Computed values

| formula | case | method | remark | isotropic ²⁹Si hyperfine coupling a [MHz] | axial ²⁹Si hyperfine coupling b (A∥ = a + 2b) [MHz] |
|---|---|---|---|---|---|
| 4H-SiC | pair made of substitutional As on the Si site and substitutional Mg on the Si site, 4H polytype, charge +1, spin 1, on the hexagonal site of Si and the quasi-cubic site of Si, about Cs symmetry, nucleus: Si with 4 C at 1.86 to 1.90 Å, 1.86 Å from the atom with the most spin | hybrid DFT (HSE06) | the isotropic part lacks core polarization | 14.9 | 0.14 |